Calculated properties

LAK on r2SCAN geometries predicts that a Ga atom (bonded to 4 O; 2.98 Å from the defect) at an O vacancy (charge +2; the missing O was bonded to 1 In, 1 Ga and 1 Zn; nearest metals Zn at 2.1 Å, In at 2.5 Å, Ga at 3.0 Å, Ga at 3.1 Å and Ga at 3.5 Å) in a-InGaZnO₄ (cooling rate 270 K/ps) (remark: such values missed their lab check; a learned potential made the glass) has a NQCC C_Q for Ga-71 of 15.3 MHz.